First-principles data

crystal & symmetry & system & method & remark & result \\
\hline
xenotime terbium phosphate & - & point defect $\mathrm{C_{O}}$ & r2SCAN with HSE06 band edges & further charges may be stable; 4f levels left out & ε(0/-) − E$_v$ 4.18 eV; E$_c$ − ε(0/-) 3.70 eV; ε(-/2-) − E$_v$ 5.20 eV; E$_c$ − ε(-/2-) 2.68 eV \\
orthorhombic ReHo$_3$B$_7$ & Cmcm, orthorhombic & point defect $\mathrm{V_{Re}}^{0}$, Re-rich & r2SCAN & - & defect formation energy (no ionic relaxation) 4.64 eV; change in net magnetisation with 4f moments omitted 0.9 μB \\